Task: estimate the r2SCAN result for InGaZnO4 (R3m) with Sb on 6.25% of the Zn sites (7.7×10²⁰ cm⁻³) (crystal with Ga and Zn in separate layers, periodic array of neutral dopants, at the undoped r2SCAN lattice, site symmetry m, no spin-orbit coupling) (remark: the same calculation in HSE06 missed its lab check; the Fermi level is uncertain).
Answer: E$_F$ − E$_V$ 2.881 eV and increase in the optical gap ΔE$_g$,opt 1.140 eV

Q: What does LAK on r²SCAN geometries give for tin-doped GaAs (F-43m) with a dopant concentration of 3.4×10²⁰ atoms/cm³ (1.56% of the gallium replaced) (without spin-orbit coupling, periodic arrangement of neutral dopant atoms, undoped bulk r2SCAN cell dimensions) (remark: the same calculation in HSE06 missed its lab check; the Fermi level is uncertain; the sampled k-points may miss some valleys)?
A: The E$_F$ − E$_V$ is 1.874 eV and the increase in the optical gap ΔE$_g$,opt is 0.503 eV.

Task: estimate the HSE06 on r²SCAN geometries result for silicon-doped In$_2$O$_3$ (Ia-3) with [Si_In] = 1.9×10²¹ cm⁻³ (6.25% of that sublattice) (neutral dopant in a periodic supercell, site coordinated by 6 O, undoped r2SCAN lattice parameters, site symmetry -3, without SOC) (remark: this method missed its lab check; another form is close in energy, and other methods may prefer it).
Answer: E$_F$ − E$_V$ 4.041 eV, increase in the optical gap ΔE$_g$,opt 1.480 eV, optical effective mass of electrons m*$_{opt}$ 0.441 m_0 and bare plasma energy 2.44 eV

Q: What does HSE06 on r²SCAN geometries give for β-Ga$_2$O$_3$ (space group C2/m) doped with 3.2×10²¹ cm⁻³ Br (5.56% substitution on the O sublattice) (periodic array of neutral dopants, site beside 3 Ga (1 of them tetrahedral), at the undoped r2SCAN lattice, no spin-orbit coupling) (remark: this method missed its lab check; forms that distort the whole host were lower)?
A: The E$_F$ − E$_V$ is 5.359 eV, the increase in the optical gap ΔE$_g$,opt is 1.234 eV, the optical effective mass of electrons m*$_{opt}$ is 0.592 m_0 and the bare plasma energy is 2.72 eV.

Q: What does r2SCAN give for antimony-doped SiGe (F-43m) with a dopant concentration of 2.2×10²⁰ atoms/cm³ (0.926% of the silicon replaced) (ordered alloy supercell, periodic charge-neutral doping, pristine r2SCAN lattice constants, SOC not included) (remark: the same calculation in HSE06 missed its lab check)?
A: The E$_F$ − E$_V$ is 0.870 eV, the optical effective mass of electrons m*$_{opt}$ is 0.321 m_0 and the bare plasma energy is 0.966 eV.

Task: estimate the HSE06 on r²SCAN geometries result for cubic SiC (3C, F-43m) with 3.7% of the silicon atoms replaced by antimony (1.8×10²¹ cm⁻³) (without spin-orbit coupling, periodic arrangement of neutral dopant atoms, undoped bulk r2SCAN cell dimensions) (remark: this method missed its lab check).
Answer: E$_F$ − E$_V$ 2.871 eV, optical effective mass of electrons m*$_{opt}$ 0.365 m_0 and bare plasma energy 2.60 eV

Task: estimate the HSE06 on r²SCAN geometries result for P-substituted Si$_3$Ge (P-4m2 host, 2.08% P occupancy of the Si sites, 7.5×10²⁰ dopants per cm³) (ordered alloy, periodic array of neutral dopants, site beside 4 Si, at the undoped r2SCAN lattice, site symmetry -42m, no spin-orbit coupling) (remark: this method missed its lab check; another form is close in energy, and other methods may prefer it; the sampled k-points may miss some valleys).
Answer: E$_F$ − E$_V$ 1.275 eV, optical effective mass of electrons m*$_{opt}$ 0.439 m_0 and bare plasma energy 1.54 eV

Task: estimate the TASK on r²SCAN geometries result for InGaZnO4 (R3m) with Zr on 11.1% of the Zn sites (1.4×10²¹ cm⁻³) (crystal with Ga and Zn in separate layers, periodic array of neutral dopants, at the undoped r2SCAN lattice, no spin-orbit coupling) (remark: the same calculation in HSE06 missed its lab check).
Answer: E$_F$ − E$_V$ 4.519 eV, increase in the optical gap ΔE$_g$,opt 1.853 eV, optical effective mass of electrons m*$_{opt}$ 0.635 m_0 and bare plasma energy 2.43 eV

Q: What does TASK on r²SCAN geometries give for 4.5×10²⁰ cm⁻³ P-doped SiC (polytype 3C, F-43m, C-site dopant fraction 0.926%) (without spin-orbit coupling, periodic arrangement of neutral dopant atoms, undoped bulk r2SCAN cell dimensions) (remark: the same calculation in HSE06 missed its lab check)?
A: The E$_F$ − E$_V$ is 2.256 eV, the optical effective mass of electrons m*$_{opt}$ is 0.308 m_0 and the bare plasma energy is 1.42 eV.

Q: What does HSE06 on r²SCAN geometries give for In2O3 (Ia-3) with F on 4.17% of the O sites (1.9×10²¹ cm⁻³) (periodic array of neutral dopants, at the undoped r2SCAN lattice, no spin-orbit coupling) (remark: this method missed its lab check)?
A: The E$_F$ − E$_V$ is 4.103 eV, the increase in the optical gap ΔE$_g$,opt is 1.542 eV, the optical effective mass of electrons m*$_{opt}$ is 0.430 m_0 and the bare plasma energy is 2.47 eV.

Task: estimate the TASK on r²SCAN geometries result for 4H-SiC (P63mc) with Sb on 2.08% of the Si sites (1.0×10²¹ cm⁻³) (periodic array of neutral dopants, site beside 4 C (hexagonal), at the undoped r2SCAN lattice, site symmetry 3m, no spin-orbit coupling) (remark: the same calculation in HSE06 missed its lab check; another form is close in energy, and other methods may prefer it).
Answer: E$_F$ − E$_V$ 3.291 eV, optical effective mass of electrons m*$_{opt}$ 0.420 m_0 and bare plasma energy 1.82 eV

Task: estimate the LAK on r²SCAN geometries result for β-Ga$_2$O$_3$ (space group C2/m) doped with 3.2×10²¹ cm⁻³ Si (8.33% substitution on the Ga sublattice) (periodic neutral impurity centers, 4 O in the first coordination shell, pristine r2SCAN lattice vectors, non-SOC calculation) (remark: the same calculation in HSE06 missed its lab check).
Answer: E$_F$ − E$_V$ 5.047 eV, increase in the optical gap ΔE$_g$,opt 1.814 eV, optical effective mass of electrons m*$_{opt}$ 0.598 m_0 and bare plasma energy 2.70 eV

Task: estimate the LAK on r²SCAN geometries result for ZnO (P63mc) at a doping level of 1.2×10²¹ cm⁻³ (2.78% substitution of Zn by La) (without spin-orbit coupling, periodic arrangement of neutral dopant atoms, undoped bulk r2SCAN cell dimensions) (remark: the same calculation in HSE06 missed its lab check).
Answer: E$_F$ − E$_V$ 2.679 eV, increase in the optical gap ΔE$_g$,opt 1.352 eV, optical effective mass of electrons m*$_{opt}$ 0.473 m_0 and bare plasma energy 1.85 eV

Task: estimate the TASK on r²SCAN geometries result for β-Ga$_2$O$_3$ (space group C2/m) doped with 1.6×10²¹ cm⁻³ H (2.78% substitution on the O sublattice) (periodically repeated neutral dopants, site with 3 Ga neighbors (1 tetrahedrally coordinated), r2SCAN lattice constants of the pristine host, site symmetry m, no SOC) (remark: the same calculation in HSE06 missed its lab check; another form is close in energy, and other methods may prefer it; the Fermi level is uncertain).
Answer: E$_F$ − E$_V$ 5.198 eV and increase in the optical gap ΔE$_g$,opt 1.155 eV

Task: estimate the HSE06 on r²SCAN geometries result for SnO$_2$:H (P42/mnm, 1.56% of O sites, [H] = 8.6×10²⁰ cm⁻³) (without spin-orbit coupling, periodic arrangement of neutral dopant atoms, undoped bulk r2SCAN cell dimensions) (remark: this method missed its lab check; the Fermi level is uncertain).
Answer: E$_F$ − E$_V$ 3.913 eV and increase in the optical gap ΔE$_g$,opt 1.252 eV

Q: What does r2SCAN give for antimony-doped SiGe (F-43m) with a dopant concentration of 7.3×10²⁰ atoms/cm³ (3.12% of the silicon replaced) (ordered alloy supercell, periodic charge-neutral doping, pristine r2SCAN lattice constants, SOC not included) (remark: the same calculation in HSE06 missed its lab check)?
A: The E$_F$ − E$_V$ is 0.986 eV, the optical effective mass of electrons m*$_{opt}$ is 0.375 m_0 and the bare plasma energy is 1.64 eV.

Task: estimate the TASK on r²SCAN geometries result for Al-doped InGaZnO$_4$ (R3m, 6.25% of Zn sites, 7.7×10²⁰ cm⁻³) (non-SOC calculation, crystal with distinct Ga and Zn layers, ordered array of charge-neutral dopants, undoped lattice constants from r2SCAN) (remark: the same calculation in HSE06 missed its lab check).
Answer: E$_F$ − E$_V$ 3.599 eV, increase in the optical gap ΔE$_g$,opt 0.930 eV, optical effective mass of electrons m*$_{opt}$ 0.403 m_0 and bare plasma energy 1.62 eV

Task: estimate the HSE06 on r²SCAN geometries result for the Fd-3m germanium host with bismuth impurities at 3.12% occupancy of the Ge site (1.4×10²¹ cm⁻³) (periodic charge-neutral doping, pristine r2SCAN lattice constants, SOC not included, using the L-valley conduction band edge) (remark: this method missed its lab check; the Fermi level is uncertain; the sampled k-points may miss some valleys).
Answer: E$_F$ − E$_V$ 1.139 eV and increase in the optical gap ΔE$_g$,opt 0.483 eV

Q: What does r2SCAN give for 4H-SiC (P63mc) with N on 0.781% of the C sites (3.8×10²⁰ cm⁻³) (periodic array of neutral dopants, site beside 4 Si (hexagonal), at the undoped r2SCAN lattice, site symmetry 3m, no spin-orbit coupling) (remark: the same calculation in HSE06 missed its lab check; another form is close in energy, and other methods may prefer it)?
A: The E$_F$ − E$_V$ is 2.789 eV, the optical effective mass of electrons m*$_{opt}$ is 0.428 m_0 and the bare plasma energy is 1.10 eV.

Q: What does LAK on r²SCAN geometries give for InGaZnO4 (R3m) with Ge on 6.25% of the Ga sites (7.7×10²⁰ cm⁻³) (crystal with Ga and Zn in separate layers, periodic array of neutral dopants, at the undoped r2SCAN lattice, no spin-orbit coupling) (remark: the same calculation in HSE06 missed its lab check)?
A: The E$_F$ − E$_V$ is 2.906 eV, the increase in the optical gap ΔE$_g$,opt is 0.936 eV, the optical effective mass of electrons m*$_{opt}$ is 0.390 m_0 and the bare plasma energy is 1.65 eV.

Q: What does HSE06 on r²SCAN geometries give for β-Ga2O3 (C2/m) with Sn on 4.17% of the Ga sites (1.6×10²¹ cm⁻³) (periodic array of neutral dopants, site beside 6 O, at the undoped r2SCAN lattice, site symmetry m, no spin-orbit coupling) (remark: this method missed its lab check; the Fermi level is uncertain)?
A: The E$_F$ − E$_V$ is 5.311 eV and the increase in the optical gap ΔE$_g$,opt is 1.186 eV.

Task: estimate the r2SCAN result for Si3Ge (P-4m2) with Sb on 0.694% of the Si sites (2.5×10²⁰ cm⁻³) (ordered alloy, periodic array of neutral dopants, site beside 2 Si and 2 Ge, at the undoped r2SCAN lattice, site symmetry mm2, no spin-orbit coupling) (remark: the same calculation in HSE06 missed its lab check; another form is close in energy, and other methods may prefer it; the sampled k-points may miss some valleys).
Answer: E$_F$ − E$_V$ 0.794 eV, optical effective mass of electrons m*$_{opt}$ 0.432 m_0 and bare plasma energy 0.895 eV

Q: What does TASK on r²SCAN geometries give for ZnO in the P63mc structure containing 5.9×10²⁰ zirconium impurities per cubic centimeter on 1.39% of the zinc lattice positions (without spin-orbit coupling, periodic arrangement of neutral dopant atoms, undoped bulk r2SCAN cell dimensions) (remark: the same calculation in HSE06 missed its lab check)?
A: The E$_F$ − E$_V$ is 3.144 eV, the increase in the optical gap ΔE$_g$,opt is 1.220 eV, the optical effective mass of electrons m*$_{opt}$ is 0.463 m_0 and the bare plasma energy is 1.87 eV.

Q: What does TASK on r²SCAN geometries give for 4H-SiC (P63mc) doped with nitrogen to 1.3×10²¹ cm⁻³ (2.78% of the carbon sites) (ordered neutral h-site dopants, 4 Si neighbors, undoped-host lattice (r2SCAN), site sym. 3m, w/o SOC) (remark: the same calculation in HSE06 missed its lab check; another form is close in energy, and other methods may prefer it)?
A: The E$_F$ − E$_V$ is 3.331 eV, the optical effective mass of electrons m*$_{opt}$ is 0.445 m_0 and the bare plasma energy is 2.04 eV.

Q: What does r2SCAN give for phosphorus-doped SiGe (F-43m) with a dopant concentration of 3.7×10²⁰ atoms/cm³ (1.56% of the germanium replaced) (ordered alloy supercell, periodic charge-neutral doping, pristine r2SCAN lattice constants, SOC not included) (remark: the same calculation in HSE06 missed its lab check)?
A: The E$_F$ − E$_V$ is 0.897 eV, the optical effective mass of electrons m*$_{opt}$ is 0.345 m_0 and the bare plasma energy is 1.21 eV.

Q: What does r2SCAN give for GaN in the P63mc structure containing 6.1×10²⁰ oxygen impurities per cubic centimeter on 1.39% of the nitrogen lattice positions (without spin-orbit coupling, periodic arrangement of neutral dopant atoms, undoped bulk r2SCAN cell dimensions) (remark: the same calculation in HSE06 missed its lab check)?
A: The E$_F$ − E$_V$ is 3.207 eV, the increase in the optical gap ΔE$_g$,opt is 1.002 eV, the optical effective mass of electrons m*$_{opt}$ is 0.378 m_0 and the bare plasma energy is 1.49 eV.

Task: estimate the TASK on r²SCAN geometries result for β-Ga$_2$O$_3$ (space group C2/m) doped with 1.6×10²¹ cm⁻³ Br (2.78% substitution on the O sublattice) (periodic array of neutral dopants, site beside 3 Ga (1 of them tetrahedral), at the undoped r2SCAN lattice, no spin-orbit coupling) (remark: the same calculation in HSE06 missed its lab check; forms that distort the whole host were lower).
Answer: E$_F$ − E$_V$ 5.194 eV, increase in the optical gap ΔE$_g$,opt 1.151 eV, optical effective mass of electrons m*$_{opt}$ 0.497 m_0 and bare plasma energy 2.10 eV

Task: estimate the LAK on r²SCAN geometries result for Si3Ge (P-4m2) with P on 12.5% of the Ge sites (1.5×10²¹ cm⁻³) (ordered alloy, periodic array of neutral dopants, at the undoped r2SCAN lattice, no spin-orbit coupling) (remark: the same calculation in HSE06 missed its lab check; the sampled k-points may miss some valleys).
Answer: E$_F$ − E$_V$ 1.399 eV, optical effective mass of electrons m*$_{opt}$ 0.484 m_0 and bare plasma energy 2.07 eV

Task: estimate the TASK on r²SCAN geometries result for InAs (F-43m) with Sn on 3.7% of the In sites (6.6×10²⁰ cm⁻³) (periodic array of neutral dopants, at the undoped r2SCAN+rVV10 lattice, no spin-orbit coupling) (remark: the same calculation in HSE06 missed its lab check; the band is ill-defined at some k-points; the Fermi level is uncertain; the sampled k-points may miss some valleys).
Answer: E$_F$ − E$_V$ 1.887 eV and increase in the optical gap ΔE$_g$,opt 1.351 eV

Task: estimate the LAK on r²SCAN geometries result for SiGe (F-43m) with Bi on 3.7% of the Ge sites (8.7×10²⁰ cm⁻³) (ordered alloy, periodic array of neutral dopants, at the undoped r2SCAN lattice, no spin-orbit coupling) (remark: the same calculation in HSE06 missed its lab check).
Answer: E$_F$ − E$_V$ 1.293 eV, optical effective mass of electrons m*$_{opt}$ 0.390 m_0 and bare plasma energy 1.75 eV

Q: What does TASK on r²SCAN geometries give for InGaZnO4 (R3m) with Zr on 11.1% of the In sites (1.4×10²¹ cm⁻³) (crystal with Ga and Zn in separate layers, periodic array of neutral dopants, at the undoped r2SCAN lattice, no spin-orbit coupling) (remark: the same calculation in HSE06 missed its lab check)?
A: The E$_F$ − E$_V$ is 3.913 eV, the increase in the optical gap ΔE$_g$,opt is 1.257 eV, the optical effective mass of electrons m*$_{opt}$ is 0.492 m_0 and the bare plasma energy is 1.96 eV.

Task: estimate the LAK on r²SCAN geometries result for antimony-doped SiGe (F-43m) with a dopant concentration of 8.7×10²⁰ atoms/cm³ (3.7% of the germanium replaced) (ordered alloy supercell, periodic charge-neutral doping, pristine r2SCAN lattice constants, SOC not included) (remark: the same calculation in HSE06 missed its lab check).
Answer: E$_F$ − E$_V$ 1.348 eV, optical effective mass of electrons m*$_{opt}$ 0.387 m_0 and bare plasma energy 1.76 eV